First-principles data

CuAl2-type Ta2Ni (I4/mcm) / DFT (PBEsol) / intrinsic resistivity at 300 K: 46 μΩ cm
alpha-GeTe, under biaxial strain of +1.5% in the (0001) plane, other dimensions fixed / DFT (r2SCAN) / strain energy: 3.945 meV atom⁻¹ / mean biaxial stress (tension positive): 1.597 GPa